First-principles data

[optB88-vdW//rev-vdW-DF2] NiSi(010) surface step Si3H8(ad) → SiH3SiHSiH3(ad) + H(ad) (Ni/Si-terminated, cell edges b < a < c) (remark: not checked against measurements; an adsorbate has partly split; the surface itself rearranges; a bond is so stretched that an adsorbate may be little more than its pieces): reaction energy with each species adsorbed separately = -0.78 eV